Calculated properties

transition-state theory on optB88-vdW//r2SCAN+rVV10 (no better than guessing on published processes) gives the initial uptake of bis(ethylcyclopentadienyl)ruthenium after the inhibitor diethyl disulfide (100 Pa; a layer with a one-molecule gap in each cell wherever it stays) on bare Ru(0001) vs. methylated amorphous SiO2 standing in for SiOCH, σ(Si-CH3) = 2.8 nm⁻², σ(OH) = 1.4 nm⁻² (under 10 Pa of precursor) (remark: r2SCAN+rVV10 missed its lab check on sticking probabilities; first steps on ideal surfaces, not a film's selectivity; one patch of a glass that a learned potential made; the slab may have a lower form; this approach missed its lab check on selectivity; uptake on Ru(0001) is rough; uptake on SiOCH may be too high) a log10 of the uptake rate on Ru(0001) over that on SiOCH (250 °C) of 14.7 and a log10 of the uptake rate on Ru(0001) over that on SiOCH (350 °C) of 12.4.
LDA on r2SCAN+rVV10 geometries predicts that a free-standing (0001) film of 6 cation layers cut from wurtzite (P63mc) AlN (2×2 cell, with 3 × (OH⁻ added on the positive face and H⁺ added on the negative face) per 33 Å² cell) (remark: not checked against measurements; sensitive to the arrangement of H) has a vacuum level at the polarization's positive face minus that at its negative face of 1.55 eV.